Computed values

Task: estimate the MACE-MPA-0 (machine-learned potential) result for orthorhombic Y2Mn2Ga in Cmmm.
Answer: incompressibility 61 GPa

Q: What does HSE06 give for orthorhombic Zr2MgIn in Pmmm?
A: The incompressibility is 87 GPa.

Q: What does PBEsol give for rhombohedral HgPAs in R3m?
A: The incompressibility is 26 GPa.

Task: estimate the PET-OMat-S (machine-learned potential) result for trigonal SrSnV2O8 in P-3m1.
Answer: incompressibility 69 GPa

Q: What does MACE-MPA-0 (machine-learned potential) give for orthorhombic Zr2TaRu6In3 in Cmmm?
A: The incompressibility is 180 GPa.

Task: estimate the PBEsol result for trigonal Zr2Au4ZnAl in P-3m1.
Answer: incompressibility 151 GPa

Task: estimate the LDA result for cubic AlPt in Pm-3m (in the ScPt lattice).
Answer: incompressibility 77 GPa

Task: estimate the PBEsol result for trigonal RbMgSbCl6 in P312.
Answer: incompressibility 16 GPa

Task: estimate the PBEsol result for cubic RbCaIrH6 in F-43m.
Answer: incompressibility 38 GPa

Task: estimate the PBEsol result for rhombohedral NbPdS2 in R-3m.
Answer: incompressibility 124 GPa

Task: estimate the PET-OMAD-S+D3(BJ) (machine-learned potential) result for monoclinic Sb3GaSe4Te2 in Cm (remark: doubtful: this method may have relaxed the cell to another structure than the given one).
Answer: incompressibility 51 GPa

Task: estimate the HSE06 result for orthorhombic Rh2Ni2Mg3In in Fmmm.
Answer: incompressibility 125 GPa